According to r²SCAN+rVV10, the etch step *HfCl + HCl(g) → *HfCl-Cl + H (on 1 O) (HCl splitting its H-Cl bond; once the site has reacted with 1 HCl) on bare m-HfO₂(001) surface (1.06 nm² cell) (remark: the surface is metastable, as it has a lower form) has a bond distance of the new Hf–Cl bond in the final state of 2.54 Å.